| Formula | Symmetry | System | Method | Remark | Result |
|---|---|---|---|---|---|
| Ta2Pt intermetallic | I4/mcm | - | PBEsol | - | volume 17 Å³/atom |
| Hf2Nb2S5Te3 | Pm | As substituting for Te (site 3 of 3), 1 in 6 | MGGAC | - | density of states within about 0.4 eV of the Fermi level 0.415 states/eV per atom |
| Si6GeSn5 | Cm | neutral antisite Ge on the Si sublattice (site 3 of 6), 36-site supercell | r2SCAN | - | mean outward shift of the defect site's first shell of neighbours 0.037 Å; largest shift of a host atom 0.054 Å |
| calcium nickel zinc antimonide Ca3Ni2Zn2Sb4 | P-3m1 | Zn-site Hg, substitution level 1/6 | PBEsol | - | substitution energy 0.4 eV |
| hafnium copper silicide Hf2CuSi4 | Cmcm | (001)-oriented surface, 9.1-Å-thick slab | PBEsol | - | mean distance to the nearest neighbour 2.489 Å; distance between the film's outermost nuclei 7.540 Å; shortest distance between two atoms 2.276 Å |
| Cu | Fm-3m | substitutional Co atom, 12.5% Co substitution | r2SCAN | - | lattice constant a 3.587 Å; mean distance from the doped site to its 12 nearest neighbours 2.536 Å; change in volume per atom 0.609 % |
| Hf2NbCN2 | I4mm | (110)-oriented surface, 9.0-Å-thick slab | rMS-RPBEl | doubtful: it includes the strain energy of another functional's geometry | surface energy 1.4 J/m2 |
| Hg2Zn8S2Te5Se3 | C2 | - | LDA | - | hole mass (harmonic mean over directions) 0.162 m_e; energy of mixing from HgZn4SSe4 and HgZn4STe4 in the I-4m2 structure 11.36 meV/atom |
| Ru4Ir intermetallic | R-3m | (10-11)-oriented surface, 9.2-Å-thick slab | WC | doubtful: it includes the strain energy of another functional's geometry | surface energy 3.4 J/m2 |
| Mg3Nb6O11 | P-3m1 | Rh substituting for Mg (4-fold site), 1 in 6 | BLYP | - | net spin moment of the cell 2.986 μB; largest spin moment on one atom 1.914 μB |
| A15 V3Pd | - | vanadium-site Ir, substitution level 1/24 | r2SCAN | - | substitution energy -0.9 eV |
| Au2InSn intermetallic | - | slab model of the (11-20) surface, ~8 Å thick, indexed on the ordered crystal's axes | HSE03 | - | density of states within about 0.2 eV of the Fermi level 0.332 states/eV per atom |
| lanthanum scandium oxide LaSc3O6 | R3 | La-site Lu, substitution level 1/4 | r2SCAN | - | lattice constant a 5.513 Å; lattice constant c 14.31 Å; mean distance from the doped site to its 3 nearest neighbours 2.190 Å; change in volume per atom -1.106 % |
| platinum silicide Pt3Si | C2/m | (110)-oriented surface, 13.6-Å-thick slab | HSE06 | - | calculated band gap 0.0 eV |
| FeCoPt2 intermetallic | I4/mmm | (100)-oriented surface, 9.4-Å-thick slab | PBEsol | - | surface energy 2.6 J/m2 |
| MnPt2Ni9 intermetallic | - | slab model of the (0001) surface, ≈12-Å-thick layer, film plane {111} in the underlying cubic frame | PBEsol | - | calculated band gap 0.0 eV |